Simulation summary

[PET-OMat-S (machine-learned potential)] Zr₂TiSi₆ (zirconium titanium silicide) [C222]: lowest q = 0 optical phonon frequency ν_opt (minus sign if imaginary) = 107.3 cm⁻¹